DFT results

r2SCAN+D3(BJ) gives CaCd2Al2Se6 in P1, No. 1 (fixed CaMg2Al2Se6 cell) a direction-averaged optical dielectric constant of 5.235 and a directionally averaged long-wavelength refractive index of 2.288.
rev-vdW-DF2 gives ScCu4Al in F-43m, No. 216 an electronic density of states near the Fermi level (within about 0.2 eV) of 0.179 states/eV per atom.
PBEsol gives Mg2NiAu in Fm-3m an electronic density of states near the Fermi level (within about 0.2 eV) of 0.420 states/eV per atom, a Fermi-surface average of v_F of 8.180 10⁵ m/s, a Voigt–Reuss–Hill shear modulus of 28.62 GPa, a Hill-averaged Young's modulus of 78.17 GPa, an elastic modulus C11 of 105.2 GPa and an elastic modulus C12 of 92.86 GPa.
PET-MAD-S 1.6 (machine-learned potential) gives InB4NSb4 in R3m, No. 160 (remark: without LO-TO splitting) a maximum zone-center phonon frequency (no LO-TO splitting) of 902 cm-1.
SevenNet-l3i5 (machine-learned potential) gives TaW3N4 in Cmm2, No. 35 a lowest optical phonon frequency at Γ (imaginary shown as negative) of 52.14 cm-1.
MACE-MPA-0 (machine-learned potential) predicts that Ag4SiGeTe6 in Cm has a lowest optical phonon frequency at Γ (imaginary shown as negative) of 22.21 cm-1.
r2SCAN+rVV10 predicts that WF3 in C2/m (+2.4% biaxial strain in the (001) plane, other dimensions held) has a lowest optical phonon frequency at Γ (imaginary shown as negative) of 180.8 cm-1.
r2SCAN gives SrCu2Ge in R-3m a phonon-limited in-plane resistivity ρ_ab at 300 K of 16.91 micro-ohm cm, a ρ_ph(300 K) along c of 54.71 micro-ohm cm, a total EPC strength λ of 0.480 and an electron mean free path (EMFP) at 300 K of 7.884 nm.